First-principles data

GaN (gallium nitride), point defect Fe_i, charge +3, spin 5/2, about C3v symmetry, nucleus: Ga with 4 N at 1.93 to 2.02 Å, 4.21 Å from the atom with the most spin, mean of 3 alike by PBEsol on HSE06 geometries (remark: the isotropic part lacks core polarization) => Fermi contact term for ⁶⁹Ga 2.85 MHz, ⁶⁹Ga anisotropic hyperfine parameter b (A∥ = a + 2b) 0.93 MHz